{"compound": "ZnF2 (110)", "system": "reaction Zn(Me2amd)2* → Zn vacancy + Zn(Me2amd)2(g) (Me2amd = N,N'-dimethylacetamidinate) at a top Zn atom (originally bonded to 5 F), simulation cell with a 1.65 nm² cross-section parallel to the surface", "method": "ωB97M-V//r2SCAN+rVV10", "remark": "not checked against measurements; a state may be metastable", "desorption energy of the etch product [eV]": 3.98}
{"compound": "amorphous AlF3", "system": "reaction AlCl2* + F* → Al vacancy + AlFCl2(g) at a top Al atom (originally bonded to 5 F), 1.39 nm² cell", "method": "RPBE//r2SCAN+rVV10", "remark": "not checked against measurements; one site of one small amorphous model", "desorption energy of the etch product [eV]": 2.01}
{"compound": "NiCl2(10-14) plus one NiCl2 unit", "system": "reaction Ni(acac)* + Cl* → NiCl(acac)(g) at the added Ni atom (originally bonded to 4 Cl), simulation cell with a 1.44 nm² cross-section parallel to the surface", "method": "rev-vdW-DF2//r2SCAN+rVV10", "remark": "not checked against measurements", "desorption energy of the etch product [eV]": 1.48}
{"compound": "amorphous-phase HfF4", "system": "reaction Hf(hfac)2* + 2 F* → Hf vacancy + HfF2(hfac)2(g) at a top Hf atom (originally bonded to 6 F), simulation cell with a 1.39 nm² cross-section parallel to the surface", "method": "rev-vdW-DF2//r2SCAN+rVV10", "remark": "not checked against measurements; a state may be metastable; one site of one small amorphous model", "desorption energy of the etch product [eV]": 2.32}
{"compound": "fluorinated wurtzite ZnO(10-10) with 11.9 F/nm²", "system": "reaction Zn(acac)2* → Zn vacancy + Zn(acac)2(g) at a top Zn atom (originally bonded to 4 F and 1 O), simulation cell with a 1.34 nm² cross-section parallel to the surface", "method": "HSE06-D3(BJ)//r2SCAN+rVV10", "remark": "not checked against measurements; crowded by its periodic images; the surface is metastable, as it has a lower form", "desorption energy of the etch product [eV]": 2.64}
{"compound": "amorphous-phase AlOF", "system": "reaction Al(CH3)2* + F* → Al vacancy + AlF(CH3)2(g) at a top Al atom (originally bonded to 4 F and 2 O), with surface reconstruction, 1.39 nm² surface cell", "method": "r2SCAN+rVV10", "remark": "not checked against measurements; a state may be metastable; one site of one small amorphous model", "desorption energy of the etch product [eV]": 4.19}
{"compound": "β-ZrF4 (100) surface", "system": "reaction Zr(OiPr)2* + 2 F* → Zr vacancy + ZrF2(OiPr)2(g) at a top Zr atom (originally bonded to 6 F), simulation cell with a 1.54 nm² cross-section parallel to the surface", "method": "ωB97M-V//r2SCAN+rVV10", "remark": "not checked against measurements; a state may be metastable", "desorption energy of the etch product [eV]": 4.28}
{"compound": "clean β-Ga2O3(010) surface", "system": "reaction Ga(CF3COO)3* + 3 H* (on O) → Ga vacancy holding 3 H + Ga(CF3COO)3(g) at a top Ga atom (originally bonded to 3 O), simulation cell with a 1.37 nm² cross-section parallel to the surface", "method": "ωB97M-V//r2SCAN+rVV10", "remark": "not checked against measurements; a state may be metastable; crowded by its periodic images; the surface is metastable, as it has a lower form", "desorption energy of the etch product [eV]": 5.46}
{"compound": "bare MgO(100) surface", "system": "reaction MgCl2(PMe3)* + 2 H* (on O) → Mg vacancy holding 2 H + MgCl2(PMe3)(g) at a top Mg atom (originally bonded to 5 O), simulation cell with a 1.41 nm² cross-section parallel to the surface", "method": "ωB97M-V//r2SCAN+rVV10", "remark": "not checked against measurements; a state may be metastable", "desorption energy of the etch product [eV]": 3.15}
{"compound": "CoCl2(10-14)", "system": "reaction Co(C2H5)* + Cl* → Co vacancy + CoCl(C2H5)(g) at a top Co atom (originally bonded to 5 Cl), 1.49 nm² cell", "method": "r2SCAN+rVV10", "remark": "not checked against measurements; another spin state is close in energy; its electronic state is in doubt", "desorption energy of the etch product [eV]": 2.38}
{"compound": "δ-ZnCl2(100) surface", "system": "reaction Zn(en)* + 2 Cl* → Zn vacancy + ZnCl2(en)(g) (en = ethylenediamine) at a top Zn atom (originally bonded to 4 Cl), simulation cell with a 1.82 nm² cross-section parallel to the surface", "method": "ωB97M-V//r2SCAN+rVV10", "remark": "not checked against measurements", "desorption energy of the etch product [eV]": 2.20}
{"compound": "bare α-Al2O3(0001)", "system": "reaction AlCl3(CO)2* + 3 H* (on O) → Al vacancy holding 3 H + AlCl3(CO)2(g) at a top Al atom (originally bonded to 3 O), 1.37 nm² cell", "method": "rev-vdW-DF2//r2SCAN+rVV10", "remark": "not checked against measurements; a state may be metastable; the last uptake includes an O atom's return to its site", "desorption energy of the etch product [eV]": 2.26}
{"compound": "LiF (100)", "system": "reaction Li(NMe2)* → Li vacancy + Li(NMe2)(g) at a top Li atom (originally bonded to 5 F), simulation cell with a 1.18 nm² cross-section parallel to the surface", "method": "r2SCAN+rVV10", "remark": "not checked against measurements", "desorption energy of the etch product [eV]": 2.90}
{"compound": "MgF2(110)", "system": "reaction MgBr2* → Mg vacancy + MgBr2(g) at a top Mg atom (originally bonded to 5 F), 1.58 nm² cell", "method": "r2SCAN+rVV10", "remark": "not checked against measurements; a state may be metastable", "desorption energy of the etch product [eV]": 4.32}
{"compound": "(111) surface of nickel with one adatom", "system": "reaction Ni(PF3)2* → Ni(PF3)2(g) at the added Ni atom (originally bonded to 3 Ni), simulation cell with a 1.30 nm² cross-section parallel to the surface", "method": "rev-vdW-DF2//r2SCAN+rVV10", "remark": "not checked against measurements; a state may be metastable", "desorption energy of the etch product [eV]": 2.74}
{"compound": "GaF3(01-12) surface at its five-coordinated site", "system": "reaction Ga(OCH3)3* → Ga vacancy + Ga(OCH3)3(g) at a top Ga atom (originally bonded to 5 F), simulation cell with a 2.01 nm² cross-section parallel to the surface", "method": "RPBE//r2SCAN+rVV10", "remark": "not checked against measurements; a state may be metastable", "desorption energy of the etch product [eV]": 1.39}